## ordered Nb3Se0.75S0.25 (No. 202)
DFT (LDA) results
remark: doubtful: it includes the strain energy of another functional's geometry
E_mix (ref. Nb3S and Nb3Se, both Pm-3n): 3.127 meV atom⁻¹